Simulation summary

K2RuBr6 (P21/c) / DFT (r2SCAN) / calculated direct band gap: 0.45 eV
triclinic Bi9O8Cl11 (P-1), non-spin-polarized / r²SCAN+rVV10 / cell volume per atom: 21.5 Å³ per atom